DFT results

## Bi2S2Se (Immm)
DFT (r2SCAN) results
orientationally averaged effective hole mass (harmonic average): 0.257 mₑ

## orthorhombic AgCNS (Pnnm), +3% biaxial strain in the (001) plane
DFT (r2SCAN) results
orientationally averaged effective hole mass (harmonic average): 0.943 mₑ
elastic strain energy: 3.148 meV/atom
mean in-plane stress σ_∥ (positive = tensile): 0.920 GPa

## monoclinic Sc4Sb2Se9 (Cm, No. 8)
r2SCAN+D3(BJ) results
orientationally averaged effective hole mass (harmonic average): 0.893 mₑ

## trigonal RhBaO6I (P312, No. 149)
DFT (r2SCAN) results
remark: doubtful: two programs disagree under PBEsol
orientationally averaged effective hole mass (harmonic average): 4.225 mₑ

## rocksaline WMgN2, -1% biaxial strain in the (0001) plane
DFT (r2SCAN) results
orientationally averaged effective hole mass (harmonic average): 0.384 mₑ
elastic strain energy: 4.996 meV/atom
mean in-plane stress σ_∥ (positive = tensile): -7.988 GPa

## rhombohedral GdOH (R-3m, No. 166), +3% biaxial strain in the (0001) plane
PBEsol+SOC results
orientationally averaged effective hole mass (harmonic average): 0.768 mₑ
largest local magnetic moment (spin contribution): 6.736 Bohr magnetons
maximum absolute local orbital moment: 0.019 Bohr magnetons

## triclinic C12H18P2O5 (P1, No. 1), at 1.5 GPa
r2SCAN+D3(BJ) results
orientationally averaged effective hole mass (harmonic average): 0.986 mₑ

## Li2GeS3 (Imm2)
DFT (r2SCAN) results
orientationally averaged effective hole mass (harmonic average): 1.063 mₑ
median photon energy of the optical transitions: 6.898 eV

## monoclinic BiScNa2Se2S2 (P2/m, No. 10)
DFT (LDA) results
orientationally averaged effective hole mass (harmonic average): 0.407 mₑ

## cubic Cs3SF (Pm-3m, No. 221)
DFT (r2SCAN) results
orientationally averaged effective hole mass (harmonic average): 0.956 mₑ
median photon energy of the optical transitions: 6.863 eV

## tetragonal Na2CsAsO4 (I-42m, No. 121)
DFT (r2SCAN) results
remark: doubtful
orientationally averaged effective hole mass (harmonic average): 1.971 mₑ

## CdAlBr5 (Immm)
DFT (r2SCAN) results
remark: doubtful
orientationally averaged effective hole mass (harmonic average): 1.546 mₑ